formula	case	method	remark	result
amorphous InGaZnO$_4$ generated with a cooling rate of 3 K/ps	O atom (bonded to 1 In, 1 Ga and 2 Zn; 3.36 Å from the defect) at interstitial H (charge +1; as a hydroxyl; nearest metals Ga at 2.3 Å, Ga at 2.7 Å, In at 2.8 Å, Zn at 2.9 Å and In at 3.0 Å)	HSE06 on r2SCAN geometries	such values missed their lab check; a learned potential made the glass; includes a lasting rearrangement of the glass	C_Q (e²qQ/h) of ¹⁷O -2.73 MHz
a-In–Ga–Zn–O with cation ratio In:Ga:Zn = 5:1:3	O atom (bonded to 2 In and 1 Ga at 1.83 to 2.15 Å), quenched sample no. 3, free of defects	r²SCAN	such values missed their lab check; a learned potential made the glass	C_Q (e²qQ/h) of ¹⁷O 4.15 MHz; EFG tensor asymmetry 0.26
Ga$_2$O$_3$ (amorphous)	O atom (bonded to 2 Ga; to 3 Ga without the defect; 1.59 Å from the defect) at interstitial H (charge -1; as a hydroxyl; nearest metals Ga at 2.2 Å, Ga at 2.7 Å, Ga at 3.0 Å, Ga at 3.2 Å and Ga at 3.3 Å)	LAK on r2SCAN geometries	such values missed their lab check; a learned potential made the glass; metals trap two of the electrons, and in HSE06 such forms are almost never as stable as charge +1; includes a lasting rearrangement of the glass	C_Q (e²qQ/h) of ¹⁷O 4.19 MHz